DFT results

compound & space group & system & theory & remark & result \\
\hline
CaCuIn$_2$ & Cmcm & after r2SCAN structural relaxation, unit cell with a < c < b & LAK + Boltzmann transport with a constant mean free path & not checked against measurements & transverse orbital magnetoresistance Δρ/ρ at Bλ = 100 T nm (averaged over three axes) 1.5 %; transverse orbital magnetoresistance Δρ/ρ at Bλ = 1000 T nm (averaged over three axes) 33 %; longitudinal Lorentz-force magnetoresistance Δρ/ρ$_0$ (three-axis mean, B × mean free path = 100 T nm) 0.56 %; longitudinal Lorentz-force magnetoresistance Δρ/ρ$_0$ (three-axis mean, B × mean free path = 1000 T nm) 12 % \\
wurtzite GaN with Gd on 8.33% of the cation sites & - & (0001) film at +2% biaxial strain, one quasi-random Ga44Gd4N48 cell, single domain & r2SCAN meta-GGA & the same calculation in r2SCAN+rVV10 missed its lab check & effective piezoelectric coefficient d$_{33}$,f of a clamped film along the film normal 4.19 pm/V \\
Si(100)-(2×1), with one H on each dimer atom & - & reaction Si-H* + AlEt3 → Si-AlEt2* + C2H6 (ligand exchange on a hydrogen-ended surface), 1.18 nm² cell & RPBE//r²SCAN+rVV10 & not checked against measurements & activation energy from the adsorbed state 0.92 eV; energy of the transition state above the separated reactants 1.37 eV; backward barrier from the adsorbed products 1.42 eV; overall activation energy, largest rise from any state to a later one, with desorption included 1.37 eV \\
disilicon dinitride oxide (Si$_2$ON$_2$) & Cmc2$_1$ & phosphorus-for-nitrogen substitution (PN), chemical potentials referenced to the elemental phases & r²SCAN with HSE06 band edges & not converged with the cell's size; not checked against measurements & formation energy for E$_F$ in the middle of the band gap 4.20 eV; thermodynamically stable charge state at E$_F$ = E$_{VBM}$ + E$_g$/2 0.00 e \\